DFT results

With r2SCAN meta-GGA, we obtain for Zn2Ir3 [R-3m] an imaginary part of the dielectric constant due to interband transitions at 3 eV of 17 and an imaginary part of the dielectric constant due to interband transitions at 5 eV of 6.8.